We ran LDA on AuBa2O4Sc in P4/mmm (on the lattice of Ba2ScAgO4) and found that its computed band gap is 1.81 eV.

When CuAgCd2Ga2Se6 in P1 is calculated with B3LYP, the computed band gap is 1.00 eV.

We ran HSE on Br4Cu2Zn in P-42m (at 3 GPa) and found that its computed band gap is 2.85 eV.

We ran HSE on BrCl2Cs3 in Cmcm and found that its computed band gap is 5.65 eV.

We ran GGA-PBEsol on Ca3GaO in Pm-3m (+1.6% biaxial strain in the (001) plane, other dimensions held) and found that its computed band gap is 0.00 eV.

When zinc blende GaSb in F-43m is calculated with HSE, the computed band gap is 0.80 eV. As measured, it has a band gap of 0.72 eV (sphalerite, at Γ).

When KTaAs2 in I-42d is calculated with HSE, the computed band gap is 0.98 eV.

When KNa2O4V in I-42m (at 2.5 GPa) is calculated with HSE, the computed band gap is 5.70 eV.

We ran revM06 on GeNbRh in F-43m and found that its computed band gap is 2.91 eV.

When Al2Co3Zn in P4/mmm (on the lattice of MgCo3Al2) is calculated with GGA-PBEsol, the computed band gap is 0.00 eV.

When Be2Hg2S5Zn in I-4m2 (-1.2% uniaxial strain along [110]) is calculated with DD-PBE0, the computed band gap is 2.02 eV.

When F6HfMn in Fm-3m is calculated with DD-r2SCANH, the computed band gap is 9.68 eV.

When CuGaPt2 in I4/mmm is calculated with HSE12s, the computed band gap is 0.00 eV.

We ran HSE on MgZr3Pt2PdAl2 in Amm2 and found that its computed band gap is 0.00 eV.

We ran evGW0@PBEsol on GeHf2O8Si in C222 and found that its computed band gap is 5.83 eV.

When AlGeNi in F-43m (+1.6% uniaxial strain along [110]) is calculated with HSE, the computed band gap is 0.00 eV.